Simulation summary

Ru(PF3)4 adsorbed on Ru(0001) precovered with 3.8 N per nm², 1.59 nm² cell by optB88-vdW//rev-vdW-DF2 (remark: the same calculation in rev-vdW-DF2 missed its lab check on clean surfaces; an adsorbed state may be short-lived) => reaction energy to form it from solid ruthenium and gaseous HF, PH₃ and H₂ -9.64 eV, weakening of adsorption relative to the clean surface (positive if weaker) 0.45 eV